First-principles data

monoclinic Ca₃Si₂P₄ (No. 14) by r²SCAN with spin–orbit coupling (remark: The undoped crystal's own electrons and holes change the coefficient by 10 μV/K or more up to 10¹⁸ per cm³ at 900 K, and the second set's often at heavier doping and lower temperature too. Those values hang on the gap, and on giving electrons and holes the same relaxation time. r2SCAN usually makes a gap too narrow. HSE06 gives these bands a gap of 1.52 eV) => undoped Seebeck coefficient (600 K) -238 μV/K, undoped Seebeck coefficient (900 K) -240 μV/K
CdZnGe2As4 (I-4) by HSE06 with spin–orbit coupling => undoped Seebeck coefficient (600 K) -429 μV/K, undoped Seebeck coefficient (900 K) -278 μV/K
tetragonal ThCuPO (No. 129) by r²SCAN with spin–orbit coupling (remark: The undoped crystal's own electrons and holes change the coefficient by 10 μV/K or more up to 10²⁰ per cm³ at 300 K, up to 10²⁰ at 600 K and up to 10²⁰ at 900 K, and the second set's often at heavier doping and lower temperature too. Those values hang on the overlap, and on giving electrons and holes the same relaxation time. r2SCAN can close a real gap) => undoped Seebeck coefficient (300 K) -1 μV/K, undoped Seebeck coefficient (600 K) -1 μV/K, undoped Seebeck coefficient (900 K) 3 μV/K
monoclinic tantalum diantimonide (TaSb₂) (No. 12) by r²SCAN with spin–orbit coupling (remark: The undoped crystal's own electrons and holes change the coefficient by 10 μV/K or more up to 10²⁰ per cm³ at 300 K, up to 10²¹ at 600 K and up to 10²¹ at 900 K, and the second set's often at heavier doping and lower temperature too. Those values, of which some even have their sign reversed, hang on the overlap, and on giving electrons and holes the same relaxation time. HSE06 gives these bands no gap) => undoped Seebeck coefficient (best conducting, 300 K) -11 μV/K, undoped Seebeck coefficient (best conducting, 600 K) -25 μV/K, undoped Seebeck coefficient (best conducting, 900 K) -35 μV/K, undoped Seebeck coefficient (second, 300 K) -11 μV/K, undoped Seebeck coefficient (second, 600 K) -18 μV/K, undoped Seebeck coefficient (second, 900 K) -21 μV/K
tetragonal Tl₂CdSnTe₄ (No. 121) by HSE06 with spin–orbit coupling => undoped Seebeck coefficient (600 K) -167 μV/K, undoped Seebeck coefficient (900 K) -123 μV/K
tetragonal Ag₂CuPTe₄ (No. 82) by r²SCAN with spin–orbit coupling (remark: The undoped crystal's own electrons and holes change the coefficient by 10 μV/K or more up to 10¹⁹ per cm³ at 300 K, up to 10²⁰ at 600 K and up to 10²⁰ at 900 K, and the second set's often at heavier doping and lower temperature too. Those values hang on the overlap, and on giving electrons and holes the same relaxation time. r2SCAN can close a real gap. HSE06 gives these bands a gap of 0.37 eV) => undoped Seebeck coefficient (a, 300 K) -11 μV/K, undoped Seebeck coefficient (a, 600 K) -4 μV/K, undoped Seebeck coefficient (a, 900 K) 6 μV/K, undoped Seebeck coefficient (c, 300 K) 20 μV/K, undoped Seebeck coefficient (c, 600 K) 51 μV/K, undoped Seebeck coefficient (c, 900 K) 87 μV/K
orthorhombic BaAg₂SiSe₄ (No. 23) by r²SCAN with spin–orbit coupling (remark: The undoped crystal's own electrons and holes change the coefficient by 10 μV/K or more up to 10¹⁸ per cm³ at 900 K, and the second set's often at heavier doping and lower temperature too. Those values hang on the gap, and on giving electrons and holes the same relaxation time. r2SCAN usually makes a gap too narrow. HSE06 gives these bands a gap of 1.23 eV) => undoped Seebeck coefficient (a, 600 K) -227 μV/K, undoped Seebeck coefficient (a, 900 K) -150 μV/K, undoped Seebeck coefficient (b, 600 K) -104 μV/K, undoped Seebeck coefficient (b, 900 K) -56 μV/K, undoped Seebeck coefficient (c, 600 K) -122 μV/K, undoped Seebeck coefficient (c, 900 K) -93 μV/K
monoclinic Mg₃HfTi₂N₆ (No. 12) by r²SCAN with spin–orbit coupling (remark: The undoped crystal's own electrons and holes change the coefficient by 10 μV/K or more up to 10¹⁹ per cm³ at 900 K, and the second set's often at heavier doping and lower temperature too. Those values hang on the gap, and on giving electrons and holes the same relaxation time. r2SCAN usually makes a gap too narrow. HSE06 gives these bands a gap of 1.49 eV) => undoped Seebeck coefficient (best conducting, 600 K) -72 μV/K, undoped Seebeck coefficient (best conducting, 900 K) -68 μV/K, undoped Seebeck coefficient (second, 600 K) -47 μV/K, undoped Seebeck coefficient (second, 900 K) -70 μV/K, undoped Seebeck coefficient (third, 600 K) -421 μV/K, undoped Seebeck coefficient (third, 900 K) -230 μV/K
tetragonal CaAl₂Te₄ (No. 125) by r²SCAN with spin–orbit coupling => undoped Seebeck coefficient (a, 900 K) -366 μV/K, undoped Seebeck coefficient (c, 900 K) -484 μV/K
tetragonal copper selenophosphate (Cu₃PSe₄) (No. 121) by r²SCAN with spin–orbit coupling (remark: The undoped crystal's own electrons and holes change the coefficient by 10 μV/K or more up to 10¹⁸ per cm³ at 300 K, up to 10¹⁹ at 600 K and up to 10²⁰ at 900 K, and the second set's often at heavier doping and lower temperature too. Those values, of which some even have their sign reversed, hang on the gap, and on giving electrons and holes the same relaxation time. r2SCAN usually makes a gap too narrow. HSE06 gives these bands a gap of 0.89 eV) => undoped Seebeck coefficient (300 K) -138 μV/K, undoped Seebeck coefficient (600 K) -37 μV/K, undoped Seebeck coefficient (900 K) -2 μV/K
NaTlO2 (R-3m) by r²SCAN with spin–orbit coupling (remark: The undoped crystal's own electrons and holes change the coefficient by 10 μV/K or more up to 10¹⁹ per cm³ at 900 K, and the second set's often at heavier doping and lower temperature too. Those values hang on the gap, and on giving electrons and holes the same relaxation time. r2SCAN usually makes a gap too narrow. HSE06 gives these bands a gap of 1.80 eV) => undoped Seebeck coefficient (a, 600 K) -656 μV/K, undoped Seebeck coefficient (a, 900 K) -432 μV/K, undoped Seebeck coefficient (c, 600 K) -818 μV/K, undoped Seebeck coefficient (c, 900 K) -531 μV/K
orthorhombic BiCuPtS₃ (No. 19) by r²SCAN with spin–orbit coupling (remark: The undoped crystal's own electrons and holes change the coefficient by 10 μV/K or more up to 10¹⁹ per cm³ at 600 K and up to 10²⁰ at 900 K, and the second set's often at heavier doping and lower temperature too. Those values, of which some even have their sign reversed, hang on the gap, and on giving electrons and holes the same relaxation time. r2SCAN usually makes a gap too narrow. HSE06 gives these bands a gap of 0.96 eV) => undoped Seebeck coefficient (300 K) -206 μV/K, undoped Seebeck coefficient (600 K) -96 μV/K, undoped Seebeck coefficient (900 K) -56 μV/K
rhombohedral TlPrTe₂ (No. 166) by r²SCAN with spin–orbit coupling (remark: The undoped crystal's own electrons and holes change the coefficient by 10 μV/K or more up to 10¹⁸ per cm³ at 900 K, and the second set's often at heavier doping and lower temperature too. Those values hang on the gap, and on giving electrons and holes the same relaxation time. r2SCAN usually makes a gap too narrow. In the DFT code and without spin-orbit coupling, HSE06 gives these bands a gap of 0.95 eV) => undoped Seebeck coefficient (a, 600 K) 81 μV/K, undoped Seebeck coefficient (a, 900 K) 28 μV/K, undoped Seebeck coefficient (c, 600 K) 548 μV/K, undoped Seebeck coefficient (c, 900 K) 398 μV/K
kesterite-type Cu₂ZnGeTe₄ by r²SCAN with spin–orbit coupling (remark: The undoped crystal's own electrons and holes change the coefficient by 10 μV/K or more up to 10²⁰ per cm³ at 300 K, up to 10²⁰ at 600 K and up to 10²⁰ at 900 K, and the second set's often at heavier doping and lower temperature too. Those values, of which some even have their sign reversed, hang on the overlap, and on giving electrons and holes the same relaxation time. r2SCAN can close a real gap. HSE06 gives these bands a gap of 0.37 eV) => undoped Seebeck coefficient (300 K) -14 μV/K, undoped Seebeck coefficient (600 K) -15 μV/K, undoped Seebeck coefficient (900 K) -5 μV/K
La2GeI2 (R-3m) by r²SCAN with spin–orbit coupling (remark: The undoped crystal's own electrons and holes change the coefficient by 10 μV/K or more up to 10¹⁹ per cm³ at 600 K and up to 10²⁰ at 900 K, and the second set's often at heavier doping and lower temperature too. Those values, of which some even have their sign reversed, hang on the gap, and on giving electrons and holes the same relaxation time. r2SCAN usually makes a gap too narrow. HSE06 gives these bands a gap of 0.60 eV) => undoped Seebeck coefficient (a, 300 K) -489 μV/K, undoped Seebeck coefficient (a, 600 K) -276 μV/K, undoped Seebeck coefficient (a, 900 K) -213 μV/K, undoped Seebeck coefficient (c, 300 K) 714 μV/K, undoped Seebeck coefficient (c, 600 K) 371 μV/K, undoped Seebeck coefficient (c, 900 K) 232 μV/K
tetragonal TlAlSe₂ (No. 140) by HSE06 with spin–orbit coupling => undoped Seebeck coefficient (600 K) -185 μV/K, undoped Seebeck coefficient (900 K) -144 μV/K